Computed values

Compound, Space group, System, Theory, Result
CuInSTe, I212121, +3.6% shear strain between [100] and [010], AM05, energy relative to the unstrained cell 3.364 meV/atom; shear stress 1.176 GPa
Pb4SSe3, R-3m, +2% uniaxial strain along [11-20], PBEsol, "energy relative to the unstrained cell 1.956 meV/atom; uniaxial stress, positive in tension 1.153 GPa"
SbVC2, -, "nanosheet, +2.4% biaxial strain in its plane", r2SCAN, "energy relative to the unstrained cell 19.04 meV/atom; mean in-plane stress, positive in tension 5.319 N/m"
intermetallic TiMo2, Fmmm, -2% uniaxial strain along [010], EAM (force field), "energy relative to the unstrained cell 5.251 meV/atom; uniaxial stress, positive in tension -5.168 GPa"